Calculated properties

1. 4H-Ge (P6$_3$/mmc), (0001)-oriented surface, 13.4 Å film with H-terminated surfaces: r²SCAN E$_{surf}$ with the bulk solid and H$_2$ molecules as reference states 0.287 J/m^2
2. rhombohedral ordered Si$_{0.5}$Ge$_{0.5}$ (R$\bar{3}$m), (0001)-oriented surface, 19.2 Å film with H-terminated surfaces: GGA-PBEsol E$_{surf}$ with the bulk solid and H$_2$ molecules as reference states 0.278 J/m^2